According to r2SCAN, Pr₃Rh₄Pb₁₃ in Pm3̄n has a Pr 5d orbital occupancy per atom of 2.1, an occupied Pr 5d band center relative to the Fermi level of -2.44 eV, a Rh 4d orbital occupancy per atom of 8.4, an occupied Rh 4d band center relative to the Fermi level of -2.52 eV, a Pb 6s orbital occupancy per atom of 1.6 and an occupied Pb 6s band center relative to the Fermi level of -8.71 eV.
According to r2SCAN, Au₄Zn₃ in R3̄m has an Au 5d orbital occupancy per atom of 9.8, an occupied Au 5d band center relative to the Fermi level of -4.73 eV, a Zn 3d orbital occupancy per atom of 10 and an occupied Zn 3d band center relative to the Fermi level of -7.76 eV.
According to r2SCAN, LuIrZn₄ in F4̄3m has a Zn 3d orbital occupancy per atom of 9.9 and an occupied Zn 3d band center relative to the valence band maximum of -8.06 eV.
According to r²SCAN+rVV10, MgZrSb₂ in Imm2 has a Zr 4d orbital occupancy per atom of 2.9, an occupied Zr 4d band center relative to the Fermi level of -2.37 eV, a Sb 5s orbital occupancy per atom of 1.7, an occupied Sb 5s band center relative to the Fermi level of -9.35 eV, a Sb 5p orbital occupancy per atom of 4.1 and an occupied Sb 5p band center relative to the Fermi level of -2.53 eV.
According to r2SCAN, CaRh₃Zn₂ in P6/mmm has a Rh 4d orbital occupancy per atom of 8.6, an occupied Rh 4d band center relative to the Fermi level of -1.89 eV, a Zn 3d orbital occupancy per atom of 10 and an occupied Zn 3d band center relative to the Fermi level of -6.95 eV.
At the r²SCAN+rVV10 level, C₁₂H₁₆N₂O in P1̄ shows a C 2p orbital occupancy per atom of 2.8, an occupied C 2p band center relative to the valence band maximum of -5.30 eV, a H 1s orbital occupancy per atom of 0.6, an occupied H 1s band center relative to the valence band maximum of -5.89 eV, an O 2p orbital occupancy per atom of 4.7 and an occupied O 2p band center relative to the valence band maximum of -3.45 eV.
According to r2SCAN, Ti₄SnP₂S in P6̄m2 has a P 3p orbital occupancy per atom of 3.8, an occupied P 3p band center relative to the Fermi level of -4.28 eV, a S 3p orbital occupancy per atom of 4.7 and an occupied S 3p band center relative to the Fermi level of -5.25 eV.
According to r2SCAN, Sr₂Pd₆AsTe in Pmmn has a Pd 4d orbital occupancy per atom of 9.4, an occupied Pd 4d band center relative to the Fermi level of -2.94 eV, an As 4s orbital occupancy per atom of 1.6, an occupied As 4s band center relative to the Fermi level of -12.26 eV, an As 4p orbital occupancy per atom of 3.8 and an occupied As 4p band center relative to the Fermi level of -4.15 eV.